{"compound": "MnSb", "system": "slab model of the (11-20) surface, about 8 Å thick, with Pt for the outermost Mn", "method": "PBE", "density of states within about 0.2 eV of the Fermi level [states/eV per atom]": 0.613, "spin polarisation near the Fermi level [%]": -16.15, "largest spin moment on one atom [μB]": 2.435}
{"compound": "6R-TaS2", "space_group": "R3m", "method": "PBE+D3(BJ)", "density of states within about 0.2 eV of the Fermi level [states/eV per atom]": 0.536}
{"compound": "Hf4AuCu", "space_group": "C2/m", "system": "(100) surface, 17.2 Å film", "method": "revPBE", "density of states within about 0.2 eV of the Fermi level [states/eV per atom]": 1.151}
{"compound": "(110) zinc blende NbN surface", "system": "8.4 Å film", "method": "LDA", "density of states within about 0.2 eV of the Fermi level [states/eV per atom]": 0.625}
{"compound": "(001) marcasite FeTe2 surface", "space_group": "Pnnm", "system": "3.9 Å film", "method": "PBE", "remark": "doubtful", "density of states within about 0.2 eV of the Fermi level [states/eV per atom]": 0.965}
{"compound": "AuGaSTe", "space_group": "R3m", "method": "WC", "density of states within about 0.2 eV of the Fermi level [states/eV per atom]": 0.133}
{"compound": "rock-salt YAs", "space_group": "Fm-3m", "method": "r2SCAN", "density of states within about 0.2 eV of the Fermi level [states/eV per atom]": 0.077}
{"compound": "tetragonal FeS", "system": "two-dimensional structure, 1 layer", "method": "r2SCAN+rVV10", "density of states within about 0.2 eV of the Fermi level [states/eV per atom]": 0.480}
{"compound": "Ca2AgZn", "space_group": "Amm2", "method": "PBEsol", "density of states within about 0.2 eV of the Fermi level [states/eV per atom]": 0.664, "mean Fermi velocity [10⁵ m/s]": 4.703, "shear modulus (Hill average) [GPa]": 15.97, "Young's modulus (Hill average) [GPa]": 41.95, "Poisson's ratio (Hill average)": 0.314, "longitudinal speed of sound in a polycrystal [km/s]": 3.793}
{"compound": "AgSe", "space_group": "F-43m", "method": "PBE", "density of states within about 0.2 eV of the Fermi level [states/eV per atom]": 0.942, "mean Fermi velocity [10⁵ m/s]": 4.790}
{"compound": "Ag3Cd", "space_group": "P63/mmc", "method": "PBEsol", "density of states within about 0.2 eV of the Fermi level [states/eV per atom]": 0.225}
{"compound": "alpha-Cr", "method": "AM05", "density of states within about 0.2 eV of the Fermi level [states/eV per atom]": 0.678, "mean Fermi velocity [10⁵ m/s]": 5.387}
{"compound": "(110) Pt2AgZn surface", "space_group": "P4/mmm", "system": "6.1 Å film", "method": "r2SCAN", "density of states within about 0.2 eV of the Fermi level [states/eV per atom]": 0.516}
{"compound": "(100) AgAl6 surface", "space_group": "C2/m", "system": "8.7 Å film", "method": "PBE", "density of states within about 0.2 eV of the Fermi level [states/eV per atom]": 0.397}
{"compound": "IrPtGeSi", "space_group": "Pmc21", "method": "PBEsol", "density of states within about 0.2 eV of the Fermi level [states/eV per atom]": 0.149}
{"compound": "TaSn3Se8", "space_group": "C2/m", "system": "two-dimensional structure, 2 layers", "method": "r2SCAN+rVV10", "remark": "doubtful", "density of states within about 0.2 eV of the Fermi level [states/eV per atom]": 0.229}
{"compound": "(101) CuAl2-type Zr2Rh surface", "system": "8.4 Å film", "method": "PBEsol", "density of states within about 0.2 eV of the Fermi level [states/eV per atom]": 1.240}
{"compound": "Y2BNBr2", "space_group": "Cm", "system": "two-dimensional structure, 2 layers", "method": "LDA", "density of states within about 0.2 eV of the Fermi level [states/eV per atom]": 0.340}
{"compound": "(110) MnNi2Si surface", "space_group": "Fm-3m", "system": "8.1 Å film", "method": "PBE", "density of states within about 0.2 eV of the Fermi level [states/eV per atom]": 0.606, "spin polarisation near the Fermi level [%]": -8.98, "largest spin moment on one atom [μB]": 3.791}
{"compound": "(001) rutile VO2 surface", "system": "4.3 Å film", "method": "PBE", "density of states within about 0.2 eV of the Fermi level [states/eV per atom]": 0.363, "spin polarisation near the Fermi level [%]": 98.81, "largest spin moment on one atom [μB]": 0.631}
{"compound": "(010) IrPtSi2 surface", "space_group": "P21/m", "system": "5.4 Å film", "method": "r2SCAN", "density of states within about 0.2 eV of the Fermi level [states/eV per atom]": 0.406}
{"compound": "CoMnP2", "space_group": "Pmn21", "method": "PBEsol", "remark": "doubtful", "density of states within about 0.2 eV of the Fermi level [states/eV per atom]": 0.235}
{"compound": "(101) La2Ni2In surface", "space_group": "P4/mbm", "system": "6.9 Å film", "method": "PBE", "density of states within about 0.2 eV of the Fermi level [states/eV per atom]": 0.702}
{"compound": "V2N", "space_group": "I41/amd", "method": "PBE", "density of states within about 0.2 eV of the Fermi level [states/eV per atom]": 0.883}